Crystal & Symmetry & Theory & Remark & Highest-frequency Γ mode without LO–TO splitting [cm⁻¹] \\
\hline
2H-AlP & - & r²SCAN+D4 & without LO-TO splitting & 444 \\
CaSrSn$_{2}$O$_{6}$ & Pmm2, #25 & MACE-MPA-0 (machine-learned potential) & without LO-TO splitting & 721 \\